{"compound": "cubic Mo", "space_group": "Im-3m, #229", "system": "freestanding 0.73-nm-thick (111)-oriented thin film, 8 layers of atoms, upper face decorated with ordered chlorine adatoms (5.8 nm⁻²), J ∥ [10-1], T = 300 K, decomposed by projected weight in spheres around the atoms", "method": "r²SCAN", "G_layer/G_total (ballistic, layer 6 from the top) [%]": 17.8, "G_layer/G_total (ballistic, layer 7 from the top) [%]": 17.3, "G_layer/G_total (ballistic, layer 8 from the top) [%]": 17.3}
{"compound": "cubic Ir", "space_group": "Fm-3m, #225", "system": "freestanding 1.77-nm-thick (110)-oriented thin film, 13-layer slab at 300 K, current in the [1-10] direction, from site projections within atomic spheres", "method": "r²SCAN", "G_layer/G_total (ballistic, layer 1 from the top) [%]": 10.8, "G_layer/G_total (ballistic, layer 2 from the top) [%]": 9.0, "G_layer/G_total (ballistic, layer 3 from the top) [%]": 6.2, "G_layer/G_total (ballistic, layer 4 from the top) [%]": 7.0, "G_layer/G_total (ballistic, layer 5 from the top) [%]": 6.7, "G_layer/G_total (ballistic, layer 6 from the top) [%]": 6.6}
{"compound": "orthorhombic NiSi", "space_group": "Pnma, #62", "system": "isolated [010] wire in vacuum, 1.28 nm in diameter,, periodic Ni18Si18 cell of 36 atoms, current parallel to the wire at 300 K, weighted by atomic-sphere projections", "method": "r²SCAN", "fraction of the ballistic conductance carried by undercoordinated atoms [%]": 67.0}
{"compound": "cubic Al", "space_group": "Fm-3m, #225", "system": "isolated [110] wire in vacuum, 1.98 nm in diameter,, longitudinal transport at 300 K, 55 atoms per period, from projections onto atom-centered spheres", "method": "r²SCAN", "fraction of the ballistic conductance carried by undercoordinated atoms [%]": 44.0}
{"compound": "tetragonal CuAl2", "space_group": "I4/mcm, #140", "system": "isolated [110] wire in vacuum, 0.62 nm in diameter,, periodic Al12Cu6 cell of 18 atoms, current parallel to the wire at 300 K, weighted by atomic-sphere projections", "method": "r²SCAN", "remark": "magnetic here, unlike the bulk, perhaps spuriously; another spin state competes", "fraction of the ballistic conductance carried by undercoordinated atoms [%]": 84.0}
{"compound": "NiAl", "space_group": "Pm-3m", "system": "free-standing 1.82 nm thick (110) film, 9 atomic layers, with 8.6 O atoms/nm² adsorbed in an ordered layer on the top face, 300 K, current along [001], by projection on atomic spheres", "method": "r²SCAN", "fraction of the ballistic conductance carried by the adsorbed O atoms [%]": 1.1, "G_layer/G_total (ballistic, layer 1 from the top, Al/Ni) [%]": 9.0, "G_layer/G_total (ballistic, layer 2 from the top, Al/Ni) [%]": 9.5, "G_layer/G_total (ballistic, layer 3 from the top, Al/Ni) [%]": 10.8, "G_layer/G_total (ballistic, layer 4 from the top, Al/Ni) [%]": 10.6, "G_layer/G_total (ballistic, layer 5 from the top, Al/Ni) [%]": 10.2}
{"compound": "Cu", "space_group": "Fm-3m", "system": "free-standing 1.86 nm thick (111) film, 9 atomic layers, with 9 N atoms/nm² adsorbed in an ordered layer on the top face, 300 K, current along [10-1], by projection on atomic spheres", "method": "r²SCAN", "remark": "the adsorbed layer is unstable against desorbing as molecules", "fraction of the ballistic conductance carried by the adsorbed N atoms [%]": 6.3, "G_layer/G_total (ballistic, layer 1 from the top) [%]": 10.5, "G_layer/G_total (ballistic, layer 2 from the top) [%]": 8.6, "G_layer/G_total (ballistic, layer 3 from the top) [%]": 10.9, "G_layer/G_total (ballistic, layer 4 from the top) [%]": 10.5, "G_layer/G_total (ballistic, layer 5 from the top) [%]": 10.6}
{"compound": "cubic Rh", "space_group": "Fm-3m, #225", "system": "freestanding 0.67-nm-thick (110)-oriented thin film, 5 layers of atoms, upper face decorated with ordered chlorine adatoms (9.8 nm⁻²), J ∥ [1-10], T = 300 K, decomposed by projected weight in spheres around the atoms", "method": "r²SCAN", "remark": "magnetic here, unlike the bulk, perhaps spuriously; functionals differ widely on its moments; the adsorbed atoms are so close that they probably repel and overlap", "fraction of the ballistic conductance carried by the adsorbed Cl atoms [%]": 5.1, "G_layer/G_total (ballistic, layer 1 from the top) [%]": 17.9, "G_layer/G_total (ballistic, layer 2 from the top) [%]": 20.8, "G_layer/G_total (ballistic, layer 3 from the top) [%]": 19.3, "G_layer/G_total (ballistic, layer 4 from the top) [%]": 18.0, "G_layer/G_total (ballistic, layer 5 from the top) [%]": 19.1}
{"compound": "hexagonal Ru", "space_group": "P63/mmc, #194", "system": "freestanding 1.35-nm-thick (11-20)-oriented thin film, 10-layer slab at 300 K, current in the [0001] direction, from site projections within atomic spheres", "method": "r²SCAN", "remark": "magnetic here, unlike the bulk, perhaps spuriously; functionals differ widely on its moments", "G_layer/G_total (ballistic, layer 1 from the top) [%]": 12.6, "G_layer/G_total (ballistic, layer 2 from the top) [%]": 9.6, "G_layer/G_total (ballistic, layer 3 from the top) [%]": 9.5, "G_layer/G_total (ballistic, layer 4 from the top) [%]": 9.1, "G_layer/G_total (ballistic, layer 5 from the top) [%]": 9.2}
{"compound": "cubic NiSi2", "space_group": "Fm-3m, #225", "system": "freestanding 0.93-nm-thick (111)-oriented thin film, conduction along [10-1] at 300 K, partitioned by atomic-sphere projection weights, slab of 9 atomic layers cleaved to leave Si 0.78 Å above the underlying Ni plane on each face", "method": "r²SCAN", "layer-resolved ballistic conductance fraction (layer 1 from the top, Si plane) [%]": 10.9, "layer-resolved ballistic conductance fraction (layer 2 from the top, Ni plane) [%]": 23.1, "layer-resolved ballistic conductance fraction (layer 3 from the top, Si plane) [%]": 3.6, "layer-resolved ballistic conductance fraction (layer 4 from the top, Si plane) [%]": 4.8, "layer-resolved ballistic conductance fraction (layer 5 from the top, Ni plane) [%]": 15.1}
{"compound": "cubic RuAl", "space_group": "Pm-3m, #221", "system": "freestanding 1.04-nm-thick (100)-oriented thin film, 7 atomic layers thick, Al-terminated top and bottom, top side covered with 5.6 ordered N adatoms per nm², current in the [010] direction at 300 K, site-projected within atomic spheres", "method": "r²SCAN", "fraction of the ballistic conductance carried by the adsorbed N atoms [%]": 1.9, "layer-resolved ballistic conductance fraction (layer 1 from the top, Al plane) [%]": 0.7, "layer-resolved ballistic conductance fraction (layer 2 from the top, Ru plane) [%]": 22.7, "layer-resolved ballistic conductance fraction (layer 3 from the top, Al plane) [%]": 1.4, "layer-resolved ballistic conductance fraction (layer 4 from the top, Ru plane) [%]": 44.8, "layer-resolved ballistic conductance fraction (layer 5 from the top, Al plane) [%]": 1.4}